Calculated properties

Crystal; Symmetry; Theory; Remark; Enthalpy of formation [eV/atom]
GdMn2; F-43m, no. 216; PET-OMat-S (machine-learned potential); not the ground state; 0.12